DFT results

| formula | symmetry | system | theory | remark | ΔEf [eV] |
|---|---|---|---|---|---|
| Ba2HfSe4 | P21/m | neutral Se vacancy (site 1 of 3), 28-atom cell, from the pure elements | optB88-vdW | doubtful: it includes the strain energy of another functional's geometry | 4.6 |